Computed values

We ran HSE06 on r²SCAN geometries on an In atom (bonded to 6 O; 3.39 Å from the defect) at interstitial H (charge -1; as H on metal; nearest metals In at 1.8 Å, In at 2.0 Å, In at 2.8 Å, In at 3.0 Å and In at 3.4 Å) in amorphous indium gallium zinc oxide with an atomic ratio of In:Ga:Zn = 3:1:2 (remark: such values missed their lab check, which had only other elements; a learned potential made the glass; usually not the lowest form at this charge; includes a lasting rearrangement of the glass) and found that its ¹¹⁵In NQCC (C_Q) is 217 MHz.

We ran r²SCAN ΔSCF on r²SCAN+rVV10 geometries on a surface In atom (bonded to 3 O, and to C of the adsorbate; 0.5 Å below the adsorbate-free surface's top heavy atom) beside reacted (3-dimethylaminopropyl)dimethylindium (split into C6H15InN (on O) and CH3 (on In)) on bare amorphous InGaZnO4 substrate (adsorbed at a surface density of 0.86 × 10¹⁴ per cm²) (remark: its lab check passed, but had no case like this; one small patch, and a learned potential made the glass; its calibration, in a metal, may not carry over; other products may be lower) and found that its In 3d5/2 XPS binding energy referred to the vacuum level of the surface before adsorption and calibrated to a single measured peak is 449.94 eV.

When a free-standing (111) film of 6 cation layers cut from polar orthorhombic (Pca21) ZrO2 (polar axis c, 1×2 cell, with 2 × (OH⁻ added on the positive face and H⁺ added on the negative face) per 92 Å² cell) is calculated with one-shot HSE06 on r²SCAN+rVV10 orbitals and geometries (remark: not checked against measurements; sensitive to the arrangement of H; the k-mesh can miss a band edge), the χ (bulk CBM, P⁺ surface) is 1.84 eV and the depth of the bulk conduction band minimum below the vacuum level of the negative polar face is 1.58 eV.

We ran scalar-relativistic MP2 on an isolated pair of neutral Mg and Kr atoms (lowest electronic state found, classical scattering by the repulsive part of the potential, by centre-of-mass energy) (remark: not checked against measurements) and found that its momentum-transfer cross section at 100 eV is 3.60 Å², its momentum-transfer cross section at 300 eV is 1.95 Å², its momentum-transfer cross section at 1000 eV is 0.957 Å² and its momentum-transfer cross section at 3000 eV is 0.433 Å².